{"formula": "rhodium metal", "case": "diffusion of the W_Rh-V_Rh complex, path: the lowest for long-range travel", "xc": "RPBE", "E_mig [eV]": 2.13}
{"formula": "pentatitanium trisilicide", "sg": "P6₃/mcm", "case": "Li hopping between interstitial positions", "xc": "optB86b-vdW on r2SCAN geometries", "remark": "not checked against measurements", "diffusion barrier along [001] [eV]": 0.23, "barrier to long-range 3D migration [eV]": 2.19, "highest saddle-point energy along the Li diffusion path relative to bulk Li [eV]": 2.07}
{"formula": "Ti", "sg": "P63/mmc", "case": "Mn migration by the interstitial mechanism", "xc": "PBEsol on r2SCAN geometries", "remark": "not checked against measurements; activation energies built on it missed their lab check", "diffusion barrier along [001] [eV]": 0.14, "barrier to long-range 3D migration [eV]": 0.42}
{"formula": "dimolybdenum carbide", "sg": "Pbcn", "case": "Cu hopping between interstitial positions, a < c < b", "xc": "DFT-r2SCAN", "remark": "not checked against measurements", "diffusion barrier along [001] [eV]": 1.58, "barrier to long-range 3D migration [eV]": 2.14, "highest saddle-point energy along the Cu diffusion path relative to bulk Cu [eV]": 5.45}
{"formula": "titanium diboride", "sg": "P6/mmm", "case": "Co diffusing by the vacancy mechanism, occupying the Ti lattice site, associated with a missing Ti atom", "xc": "optB86b-vdW on r2SCAN geometries", "remark": "not checked against measurements; activation energies built on it missed their lab check", "barrier to migration parallel to the (001) plane [eV]": 4.99, "upper bound on the 3D migration barrier [eV]": 8.60, "highest saddle-point energy for solute jumps, relative to the most stable solute–vacancy pair [eV]": 2.41}
{"formula": "beta-Ga2O3", "sg": "C2/m", "case": "Ti migration by the interstitial mechanism, path: the lowest for long-range travel along one line, charge +4", "xc": "DFT-PBEsol", "remark": "not checked against measurements", "E_mig [eV]": 0.86}
{"formula": "aluminum arsenide", "case": "N hopping between interstitial positions, path: the lowest for long-range travel, charge -1", "xc": "DFT-r2SCAN", "remark": "not checked against measurements", "E_mig [eV]": 1.61, "migration volume ΔV_m = ∂E_m/∂P [Å³]": -3.2, "strain derivative of the migration barrier for biaxial strain in the (001) plane (tensile positive), minimum over orientations [meV/%]": -59, "biaxial strain sensitivity of the activation energy for migration, (001) plane, tension positive, signed maximum over orientations [meV/%]": 63, "minimum strain derivative of the migration barrier over orientations, uniaxial stress along [110] (tensile strain positive) [meV/%]": -53, "maximum strain derivative of the migration barrier over orientations, uniaxial stress along [110] (tensile strain positive) [meV/%]": 61}
{"formula": "WC", "sg": "P-6m2", "case": "Co migration by the interstitial mechanism", "xc": "RPBE on r2SCAN geometries", "remark": "not checked against measurements", "barrier to migration parallel to the (001) plane [eV]": 3.06, "upper bound on the 3D migration barrier [eV]": 5.28, "highest saddle-point energy along the Co diffusion path relative to bulk Co [eV]": 8.62}